Computed values

DFT (PBEsol) gives spinel CdRh2O4 a K_0 of 186 GPa.

DFT (r2SCAN) predicts that Fe4Zn (space group I4/m) has a K_0 of 151 GPa.

DFT (r2SCAN) gives ZrTiNi2 (space group Amm2) a K_0 of 152 GPa.

DFT (r2SCAN) predicts that Zr2VAl3 (space group P63/mmc) has a K_0 of 119 GPa.